First-principles data

Compound; Space group; System; Functional; WF [eV]; lab value
BaFe2Sb2; I4/mmm; (103) surface; r²SCAN; 3.83; -
Li4CoGa2; R-3m; (0001) surface; r²SCAN; 3.04; -
CoGe2; Cmce; (111) surface, no spin; r²SCAN; 4.63; -
(001)-oriented Hf₃CN surface; No. 70; -; r²SCAN; 3.59; -
ErWB4; P6/mmm; (10-11) surface; r²SCAN; 3.82; -
hafnium nitride HfN; No. 194; (10-10) slab; r²SCAN; 3.28; HfN (Fm-3m): work function 3.7 eV
(001)-oriented Nd₃GeS₂ surface; No. 71; -; r²SCAN; 2.31; -
ZrNb₉ intermetallic; No. 83; (101) slab; r²SCAN; 3.70; -
ScTiAu4; P4/mmm; (210) surface; r²SCAN; 4.13; -
(11-20)-oriented Ta₄CN₃ surface; No. 187; -; r²SCAN; 4.51; -
Lu4Sc9Si2S11; P-1; (120) surface; r²SCAN; 2.85; -
Pt5Si3; C2/m; (10-2) surface; r²SCAN; 5.06; -
LaPd₂Hg₃ intermetallic; No. 191; (10-10) slab; r²SCAN; 3.97; -
LuZrCdTl₅ intermetallic; No. 47; (120) slab; r²SCAN; 3.95; -
Mg₂In intermetallic; No. 189; (30-32) slab; r²SCAN; 3.77; -
DyAlB4; Cmmm; (001) surface; r²SCAN; 3.21; -
La2YMg2; R-3m; (10-11) surface; r²SCAN; 3.25; -
molybdenum manganese boride Mo₂MnB₂; No. 127; (211) slab; r²SCAN; 4.39; -
(01-15)-oriented CuPt-type AgPt surface; -; -; r²SCAN; 4.78; -
BaPt₂Be₂ intermetallic; No. 139; (103) slab; r²SCAN; 3.20; -
Pd6Zn5; I4/mmm; (107) surface; r²SCAN; 4.45; -
Mn3Co2Ni; P-3m1; (11-20) surface; r²SCAN; 4.33; -
magnesium hafnium nitride MgHf₃N₄; No. 194; (0001) slab; r²SCAN; 3.69; -
lanthanum bismuth oxide La₄Bi₂O₃; No. 134; (113) slab; r2SCAN+rVV10; 3.40; -